MgMnF4 (Cmc21) by PBE -> largest atomic moment 4.21 μB, magnetisation 0.00 T, lead of parallel spins over the best other order -23 meV per magnetic atom
Mn3GeN (Cmcm) by PBE -> largest atomic moment 2.26 μB, magnetisation 0.45 T, size of the spin polarisation at Fermi level 14 % [experiment: Mn3GeN (T4 tetragonal, I4/mcm): saturation moment per atom 0.158 μB (approximate, extrapolated to 0 K and infinite field)]
Zr3Co (Cmcm) by r²SCAN -> largest atomic moment 0.86 μB, magnetisation 0.00 T, size of the spin polarisation at Fermi level 0.0 %, lead of parallel spins over the best other order -14 meV per magnetic atom
AuVF6 (P-1) by r²SCAN+U -> largest atomic moment 0.71 μB, magnetisation 0.00 T
Co2Br3Cl (P3m1) by r²SCAN+rVV10 -> largest atomic moment 2.57 μB, magnetisation 0.00 T, lead of parallel spins over the best other order -7 meV per magnetic atom
Li2CoOSe (Pmma) by r²SCAN -> largest atomic moment 2.29 μB, magnetisation 0.00 T, lead of parallel spins over the best other order -92 meV per magnetic atom
RbCuZnF6 (Imma) by r²SCAN -> largest atomic moment 1.17 μB, magnetisation 0.00 T, lead of parallel spins over the best other order -80 meV per magnetic atom
La2NiAlO6 (R32) by r²SCAN+U (remark: the magnetic order is undecided) -> largest atomic moment 1.18 μB, magnetisation 0.10 T, size of the spin polarisation at Fermi level 100 %, lead of parallel spins over the best other order 0.0 meV per magnetic atom
layered LiVO2 (R-3m) by r²SCAN+rVV10 -> largest atomic moment 1.39 μB, magnetisation 0.00 T
Co2TeSeBr2 (Pmm2) by r²SCAN+rVV10 -> largest atomic moment 0.57 μB, magnetisation 0.00 T, size of the spin polarisation at Fermi level 0.0 %, lead of parallel spins over the best other order -12 meV per magnetic atom
Rb3CuO3 (Cmcm) by r²SCAN (remark: the magnetic order is undecided) -> largest atomic moment 0.77 μB, magnetisation 0.00 T, lead of parallel spins over the best other order -1 meV per magnetic atom
AgTiO3 (Pbcm) by r²SCAN (remark: the magnetic order is undecided) -> largest atomic moment 0.29 μB, magnetisation 0.00 T
LiZnFeF6 (P-421m) by r²SCAN+U -> largest atomic moment 4.03 μB, magnetisation 0.00 T, lead of parallel spins over the best other order -57 meV per magnetic atom
RbMo2F6 (I-4m2) by r²SCAN+U -> largest atomic moment 2.29 μB, magnetisation 0.00 T, lead of parallel spins over the best other order -44 meV per magnetic atom
LaVO3 (R-3c) by PBEsol -> largest atomic moment 1.13 μB, magnetisation 0.00 T, size of the spin polarisation at Fermi level 0.0 % [experiment: LaVO3 (phase not stated): ordered moment 1.31 μB (for V, 4.2 K)]
U4Ga7Al6 (Im-3m) by PBE -> largest atomic moment 2.17 μB, magnetisation 0.00 T, size of the spin polarisation at Fermi level 0.0 %, lead of parallel spins over the best other order -112.8 meV per magnetic atom
Li4Cr2TcO7 (P1) by r²SCAN+U -> largest atomic moment 2.38 μB, magnetisation 0.29 T, lead of parallel spins over the best other order -89 meV per magnetic atom
FeV3O9 (P6/mcc) by r²SCAN+U -> largest atomic moment 4.02 μB, magnetisation 0.00 T, lead of parallel spins over the best other order -2 meV per magnetic atom
Zr3Pt2Ga (Fd-3m) by r²SCAN (remark: the magnetic order is undecided) -> largest atomic moment 0.23 μB, magnetisation 0.14 T, size of the spin polarisation at Fermi level 32 %
UPtAs (P63/mmc) by r²SCAN (remark: the magnetic order is undecided) -> largest atomic moment 2.60 μB, magnetisation 0.55 T, size of the spin polarisation at Fermi level 85 %, lead of parallel spins over the best other order 4 meV per magnetic atom
Mg2CoMn3O8 (C2/m) by r²SCAN -> largest atomic moment 3.28 μB, magnetisation 0.63 T, lead of parallel spins over the best other order -20 meV per magnetic atom
GdCr3Ge2 (P6/mmm) by r²SCAN -> largest atomic moment 7.20 μB, magnetisation 0.00 T, size of the spin polarisation at Fermi level 0.0 %
NaPb2GdTe4 (I4/mmm) by r²SCAN+rVV10 -> largest atomic moment 7.04 μB, magnetisation 0.00 T, lead of parallel spins over the best other order -5 meV per magnetic atom
YbNi4B (P6/mmm) by r²SCAN -> largest atomic moment 0.46 μB, magnetisation 0.00 T, size of the spin polarisation at Fermi level 0.0 %, lead of parallel spins over the best other order -18 meV per magnetic atom